Calculated properties

DD-PBE0 on HSE06 geometries run on monoclinic HfO2 [P21/c], nearest-neighbor Sn(Hf)–C(O) pair, charge -1, spin 1/2, on the O site with 4 Hf at a mean 2.20 Å, about C1 symmetry, nucleus: Hf with 6 O at 2.06 to 2.27 Å and 1 C at 2.28 Å, 2.28 Å from the atom with the most spin (remark: this charge is never the stable one; the isotropic part lacks core polarization) finished: isotropic ¹⁷⁷Hf hyperfine coupling a = -12.7 MHz, axial ¹⁷⁷Hf hyperfine coupling b (A∥ = a + 2b) = -0.60 MHz